When a short-circuited metal-insulator-metal stack of W(110), tetragonal P42/nmc HfO2(100) and W(110) (8 cation planes thick, clamped to the polar phase's lattice, pseudocubic indices, fourfold axis in the plane along the polar phase's long axis, bcc W strained to fit the film, abrupt single-domain model, at the wider of its two interfaces) is calculated with r2SCAN+rVV10 (remark: not checked against measurements), the areal density of contacts from the film's O to the electrode's W is 16.6 per nm², the shortest length of contacts from the film's O to the electrode's W is 2.09 Å, the mean length of contacts from the film's O to the electrode's W is 2.17 Å, the areal density of contacts from the film's Hf to the electrode's W is 30.6 per nm², the shortest length of contacts from the film's Hf to the electrode's W is 2.88 Å and the mean length of contacts from the film's Hf to the electrode's W is 3.36 Å.